First-principles data

Ta2AuAl (space group I4/mmm), (100) surface, 5.8 Å film by HSE06 -> work function 4.1 eV
YCoGe2 (space group Cmcm), (001) surface, 4.1 Å film by r2SCAN -> work function 4.2 eV
(101)-oriented Ca₂LaAu₂ surface (space group #127), slab thickness = 7.6 Å by HISS -> work function 2.9 eV
(101̄0)-oriented BaPdIn surface (space group #189), slab thickness = 13.4 Å by r2SCAN -> work function 2.0 eV
Fe₇Ni₃, (100) slab, thickness ≈ 13 Å, indexed as {110} in the underlying cubic cell by r2SCAN -> work function 4.1 eV
Sb₂Te₃, point defect Pb_Sb in a sheet, doped with 25% lead by HSE06 (remark: doubtful) -> work function 5.2 eV
(100)-oriented MnCoGa surface (space group #107), slab thickness = 4.4 Å by r2SCAN -> work function 3.9 eV
TiMo₄S₈Se₂, neutral point defect Se_Mo (site 3 of 4) in a sheet, supercell size: 30 atoms by HISS+SOC (remark: doubtful: this k-mesh is coarse for a metal) -> work function 6.0 eV
Mg3Au4Zn (space group P4/mmm), (110) surface, 11.5 Å film by r2SCAN+SOC -> work function 4.3 eV
(010)-oriented Ta₅W surface (space group #65), slab thickness = 6.9 Å by PBEsol -> work function 4.9 eV
(001)-oriented Ti₈AlSb₂ surface (space group #12), slab thickness = 12.7 Å by HSE06 -> work function 3.8 eV
Mn3Ga2Al2, (100) film, about 8 Å thick (on the ordered crystal's own axes), with Sn for the outermost Al by LDA -> work function 4.7 eV
(112̄0)-oriented La₂RhSe surface (space group #166), slab thickness = 4.1 Å by AM05 -> work function 2.5 eV
(101̄1)-oriented Ti₂N surface (space group #162), slab thickness = 12.9 Å by LDA -> work function 3.2 eV
Hf₂Ti₂Se₇Te, 2D sheet by PBEsol -> work function 5.2 eV
(110)-oriented ZrPtIn surface (space group #216), slab thickness = 6.7 Å by HSE06 -> work function 3.8 eV
(001)-oriented Zr₂IrP surface (space group #11), slab thickness = 21.2 Å by r2SCAN+SOC -> work function 2.3 eV
(010)-oriented NiCo₂Se₄ surface (space group #12), slab thickness = 5.3 Å by LDA -> work function 5.3 eV
Y3Au4Ga2 (space group C2/m), (110) surface, 8.2 Å film by r2SCAN -> work function 3.5 eV
(010)-oriented AgCuAl surface (space group #11), slab thickness = 4.4 Å by vdW-DF-C09 -> work function 4.6 eV
(112̄0)-oriented Zr₄CN₃ surface (space group #164), slab thickness = 4.8 Å by HSE06 -> work function 3.4 eV
SiTe (space group P-3m1), sheet, 4 layers by r2SCAN+rVV10 -> work function 3.9 eV
MgYbGa4 (space group P-6m2), (11-20) surface, 6.5 Å film by HSE12s (remark: doubtful: the cells may differ in a second way, such as a distortion that only some of them made, so their differences needn't come from the stated change) -> work function 4.1 eV
(0001)-oriented Au₂Sb surface (space group #194), slab thickness = 4.3 Å by HSE06 -> work function 4.4 eV